[PBE] W2MoSi6 in C222 (remark: doubtful: it includes the strain energy of another functional's geometry): E_f = -0.29 eV/atom
[PET-OMat-S (machine-learned potential)] Ti3Cu2Al in Pmmn: E_f = -0.20 eV/atom
[RPBE] rhombohedral NbTaLiNaO6 in #146 (remark: doubtful: it includes the strain energy of another functional's geometry): E_f = -2.44 eV/atom
[PBE] monoclinic AgAuNiPd in #8: E_f = 0.06 eV/atom
[r²SCAN] orthorhombic Sn8PtPd in #21: E_f = -0.18 eV/atom
[PET-OMAD-S+D3(BJ) (machine-learned potential)] monoclinic Ta2GaBiSe8 in #3: E_f = -0.49 eV/atom
[PBEsol] orthorhombic GeHf2O6 in #21: E_f = -2.64 eV/atom
[LAK] monoclinic ordered Hf0.8Zr0.2Se2 in #12 (remark: doubtful: it includes the strain energy of another functional's geometry): E_f = -1.47 eV/atom
[MACE-MPA-0 (machine-learned potential)] NaGaSi2O6 in C2/c: E_f = -2.60 eV/atom
[PBEsol] monoclinic Al2GaInO6 in #8: E_f = -2.41 eV/atom
[PET-MAD-S 1.6 (machine-learned potential)] AlCu in P-6m2: E_f = -0.13 eV/atom; vs measured: AlCu (C2/m): formation enthalpy = -9.5 kcal/mol (298 K)
[PET-OMat-S (machine-learned potential)] orthorhombic IrRh3 in #25: E_f = 0.03 eV/atom
[MACE-MPA-0 (machine-learned potential)] monoclinic Ni2PdPtSi3Ge in #6: E_f = -0.52 eV/atom
[PET-OMat-S (machine-learned potential)] BaGa4Sn in P3m1: E_f = -0.26 eV/atom
[PBEsol+D3(BJ)] KNaTe in Pnma (remark: doubtful: it includes the strain energy of another functional's geometry): E_f = -0.99 eV/atom
[SevenNet-0 (machine-learned potential)] orthorhombic WNbTe4 in #31 (remark: doubtful: it includes the strain energy of another functional's geometry): E_f = -0.31 eV/atom
[r²SCAN] Tl3NSeS2 in Cm (remark: doubtful: it includes the strain energy of another functional's geometry): E_f = 0.03 eV/atom
[PET-OMat-S (machine-learned potential)] hexagonal Co5Gd in #191: E_f = -0.09 eV/atom
[PBE+D3(BJ)] hexagonal TlLaMg in #189 (remark: doubtful: it includes the strain energy of another functional's geometry): E_f = -0.39 eV/atom
[PBEsol] hexagonal MoN in #194: E_f = -0.60 eV/atom; vs measured: MoN (phase not stated): formation enthalpy = -17 kcal/mol
[PBE] tetragonal NbSe4 in #124: E_f = -0.54 eV/atom
[PBEsol] GePb3C3Sn in Pmm2: E_f = 1.12 eV/atom
[PBE] monoclinic SnCdGe2O7 in #5 (remark: doubtful: it includes the strain energy of another functional's geometry): E_f = -1.50 eV/atom
[PBEsol] monoclinic Si3GeSn2 in #8 (remark: doubtful: it includes the strain energy of another functional's geometry): E_f = 0.11 eV/atom
[PET-MAD-S 1.6 (machine-learned potential)] monoclinic ordered Si0.5Ge0.375Sn0.125 in #6: E_f = 0.07 eV/atom
[rVV10] monoclinic NbScSe4 in #10 (remark: doubtful: it includes the strain energy of another functional's geometry): E_f = -1.02 eV/atom
[optB88-vdW] pyrite-type PtBi2 in Pa-3 (remark: doubtful: it includes the strain energy of another functional's geometry): E_f = -0.22 eV/atom
[PBEsol] tetragonal ZnAgTi2 in #123: E_f = -0.08 eV/atom
[PBEsol] monoclinic VTiNb2Se8 in #12: E_f = -0.76 eV/atom
[PET-OMat-S (machine-learned potential)] tetragonal Sn2Si5C in #111: E_f = 0.35 eV/atom
[PET-OMat-S (machine-learned potential)] cubic ordered Al0.75Ga0.25N in #215: E_f = -1.21 eV/atom
[PBE] beta-GaInO3: E_f = -1.61 eV/atom